Calculated properties

## AlN:Ca,Zr (4.17 and 4.17 cat%, respectively), layered hexagonal structure with the layers fixed flat, fully relaxed, single Al₄₄Ca₂Zr₂N₄₈ SQS
LDA results
remark: not checked against measurements
cell length a: 3.325 Å
cell parameter c: 4.167 Å

## the reaction Rh(cod)* → Rh(cyclo[CH2CH2CHCHCH2CHCHCH])* + H* on Rh(111), cod: 1,5-cyclooctadiene
RPBE//rev-vdW-DF2 results
barrier height from the adsorbed reactant to the transition state: 1.36 eV

## reaction Mo(C₄H₆)(CO)₃(g) → Mo(C₄H₆)(CO)₂(g) + CO(g), ligand: butadiene
r2SCAN-D4//ωB97X-D3(BJ) results
remark: not checked against measurements
BDE(0 K): 2.13 eV

## BN [F-43m], Ta on B's site, with the pure elements as reservoirs
r2SCAN with HSE06 band edges results
remark: not converged with the cell's size; not checked against measurements
defect formation energy at mid-gap: 10.43 eV
favoured charge state with the Fermi energy at the middle of the band gap: 1 e

## GeCl₂(NC₄H₈)⁻ formation by electron attachment to gas-phase GeCl₃(NC₄H₈) with loss of a neutral chlorine atom, ligand: pyrrolidino
B2GP-PLYP-D3(BJ)//ωB97X-D3(BJ) results
remark: not checked against measurements
thermochemical reaction threshold ΔE(0 K): 0.78 eV

## gas-phase dissociative ionization e⁻ + Si(NMe2) → Si + NMe2⁺ + 2 e⁻
CCSD(T)//ωB97X-D3(BJ) results
remark: not checked against measurements; a ground state's spin is unsure; the ion is taken intact, though it has a lower isomer
thermochemical reaction threshold ΔE(0 K): 12.89 eV

## gaseous SiHFBr, name: bromofluorosilyl radical
ωB97X-D3(BJ) results
stockholder (Hirshfeld) charge on Si: 0.34 e
stockholder (Hirshfeld) charge on H: -0.05 e
stockholder (Hirshfeld) charge on F: -0.20 e
stockholder (Hirshfeld) charge on Br: -0.09 e
Hirshfeld spin population on the Si atom: 0.72
Hirshfeld spin population on the H atom: 0.09

## surface reaction cyclo[CH₂CH₂CH₂CH₂CH₂]* → cyclo[CH₂CH₂CH₂CH₂CH]* + H* over the Al-terminated (100) plane of RuAl
optB88-vdW//rev-vdW-DF2 results
remark: not checked against measurements
reaction energy at infinite separation of the adsorbed species: -0.05 eV

## amorphous In-Ga-Zn oxide (In:Ga:Zn = 1:3:6), Zn atom (bonded to 4 O; 3.12 Å from the defect) at interstitial H (charge -1; as a hydroxyl; nearest metals Zn at 2.5 Å, Ga at 2.5 Å, In at 2.6 Å, Zn at 2.6 Å and Zn at 2.9 Å)
r²SCAN results
remark: such values missed their lab check; a learned potential made the glass; metals trap two of the electrons, and in HSE06 such forms are almost never as stable as charge +1; includes a lasting rearrangement of the glass
⁶⁷Zn quadrupolar coupling constant C_Q: -25.3 MHz
ηQ: 0.68

## interstitially incorporated Mo in amorphous Ni₅₀Ta₅₀, starting positions at the largest voids, after relaxation, mean over sites
r²SCAN results
remark: a learned potential made the glass
net atomic charge of Mo at its resting site from Bader analysis: -0.26 e
Bader volume of Mo at rest: 16.7 Å3
magnetic moment of Mo at its equilibrium site: 0.0 μB
first-neighbour distance of the Mo atom at its local energy minimum: 2.46 Å

## monoclinic zirconia [P2₁/c, no. 14], Hg atom occupying a Zr lattice site, total magnetic moment 0 μB for q = +2 and 1 μB for q = +1
DD-r2SCAN results
configuration coordinate displacement ΔQ for the +2/+1 transition: 2.95 amu^½ Å
largest single-atom relaxation between charge states +2 and +1: 0.17 Å

## gas-phase conversion of Ga(C₂H₅)₃ to Ga(C₂H₅)₂(HCOO) via protonolysis by HCOOH with release of C₂H₆
PW6B95-D3(BJ)//ωB97X-D3(BJ) results
reaction enthalpy ΔHr (298 K): -170.1 kJ/mol

## otherwise H-covered Si(001)-2×1, band of the rock of SiH2 bonded to Cl and Ge (one mode per cell) at the reacting site after the step SiH2Cl2(g) → SiH2Cl* + Cl* (at the two atoms of one dimer (bare Si and bare Ge)), 2.4 nm² cell
PBEsol results
remark: not checked against measurements; the product may have lower forms
absolute IR intensity A per cell (E-field perpendicular to the surface): 0.0 km/mol

## fluorinated (-111) surface of monoclinic HfO₂ with 18.3 F atoms per nm², surface Hf atom (bonded to 3 O and 4 F, and to O of the adsorbate; 2.1 Å below the adsorbate-free surface's top heavy atom) beside intact adsorbed MoO2Cl2, surface coverage 0.76 nm⁻²
r2SCAN ΔSCF on r2SCAN+rVV10 geometries results
remark: its lab check passed, but had no case like this; the surface is metastable, as it has a lower form; a bond of the surface opens; less sure for a transition metal in a compound
Hf 4f7/2 binding energy shift relative to the substrate peak: 0.92 eV
initial-state contribution to the Hf 4f7/2 core-level shift relative to the substrate peak: 0.74 eV
final-state term of ΔEB(Hf 4f7/2) relative to the substrate peak: 0.18 eV

## HfO₂-on-silicon system with (001) substrate orientation, O atom (bonded to 3 Hf at 2.10 to 2.14 Å; 3.4 Å from the defect's centre; 2.3 Å into the amorphous HfO2 from the interface) at a Si dangling bond (backed by three Si) with P in place of the Si (charge 0; 0.5 Å into the Si from the interface) in a stack
HSE06 ΔSCF results
remark: atoms' shifts narrowly missed their lab check; one small model of the interface
O 1s chemical shift relative to the same atom in the absence of the defect: -0.02 eV

## Pca2₁ Hf₀.₅Zr₀.₅O₂ with La on 6.25% and Ta on 6.25% of the cation sites, stress-free cell, one SQS of composition Hf₁₄Zr₁₄La₂Ta₂O₆₄, uniform +P to -P reversal, polar ↔ spacer layers
r2SCAN+rVV10 results
remark: another path to the same state is lower
cell volume per cation at the saddle point: 36.10 Å3
calculated VBM–CBM gap (at the transition state): 4.6 eV

## a-Si₃N₄ with 4.3 NH₂/nm² and 4.3 NH/nm², reaction N-H* + Ru(tmm)(CO)3 → N-Ru(CO)3(tmm·H)* (Ru(tmm)(CO)3 = tricarbonyl(trimethylenemethane)ruthenium) at a full inhibitor layer of benzenethiol (bound by PhSH + NH2* → C6H5S* + NH3; 3.4 per nm²), less one molecule per cell,, simulation cell cross-section 1.16 nm²
r2SCAN+rVV10 results
remark: one patch of a glass that a learned potential made; the slab has a lower form
TS bond length of the reacting H–C pair: 1.43 Å
TS bond length of the reacting Ru–N pair: 2.25 Å
TS bond length of the reacting N–H pair: 1.29 Å
TS bond length of the reacting Ru–C pair: 3.28 Å

## the gas-phase dissociation CH2FCHF⁻ (in loosely held pieces) → CH2FCH + F⁻, parent molecule: 1,2-difluoroethyl radical
ωB97M-V//ωB97X-D3(BJ) results
remark: not checked against measurements; a ground state's spin is unsure
fragmentation energy at 0 K: 4.02 eV

## the gas-phase dissociation HfEt → Hf + C2H5
PBE0-D3(BJ)//ωB97X-D3(BJ) results
remark: not checked against measurements; an atom's spin-orbit lowering may be too small
BDE(0 K): 2.70 eV

## the gas-phase dissociation InMe(SMe) → In(SMe) + CH3
PBE0-D3(BJ)//ωB97X-D3(BJ) results
remark: not checked against measurements
BDE(0 K): 0.90 eV

## TeI₃⁺ + I + 2e⁻ channel in electron ionization of gaseous TeI₄
B2GP-PLYP-D3(BJ)//ωB97X-D3(BJ) results
remark: not checked against measurements
thermochemical reaction threshold ΔE(0 K): 8.39 eV

## Ge(100)-2×1 with both atoms of every dimer capped by a single H, reaction Ge-H* + SiMe3(NMe2) → Ge-NMe2* + SiHMe3 (ligand's swap with surface hydrogen), periodic surface cell, 1.28 nm²
ωB97M-V//r2SCAN+rVV10 results
remark: not checked against measurements
precursor-state adsorption energy before reaction (negative = bound): -0.51 eV
energy change on going from the separated reactants to the separated products: 0.37 eV
energy of reaction from isolated reactants to adsorbed products, before any product desorbs: -0.01 eV
product desorption energy: 0.38 eV

## single gas-phase pair of neutral Sc and Ni atoms, lowest-energy electronic solution found, vs. two non-interacting atoms
scalar-relativistic LDA results
remark: not checked against measurements
potential energy of interaction with the atoms 0.5 Å apart: 1063.7 eV
potential energy of interaction with the atoms 0.6 Å apart: 541.5 eV
potential energy of interaction with the atoms 0.7 Å apart: 290.6 eV
potential energy of interaction with the atoms 0.8 Å apart: 165.0 eV
potential energy of interaction with the atoms 0.9 Å apart: 96.91 eV
potential energy of interaction with the atoms 1 Å apart: 56.66 eV

## Mo(110)-(2×1) with 0.5 ML of O in threefold hollow sites, Hf atom (in Cl3Hf; bonded to 3 Cl, and to 2 O of the surface) of reacted HfCl4 (split into Cl3Hf (on Mo and O) and Cl (on Mo)), surface coverage 0.89 nm⁻²
PBEsol ΔSCF on r2SCAN+rVV10 geometries results
remark: its lab check passed, but had no case like this; its calibration, in a metal, may not carry over; other products may be lower; less sure for a transition metal in a compound
BE(Hf 4f7/2) relative to the Fermi edge with single-line experimental calibration: 16.17 eV